DFT results

PET-OMAD-S (machine-learned potential) predicts that Pb12Ca3Sr (space group Im-3m, cubic) has an enthalpy of formation of -0.4 eV atom⁻¹. revPBE gives TaHf4C5 (space group I4/m, tetragonal) an enthalpy of formation of -0.9 eV atom⁻¹.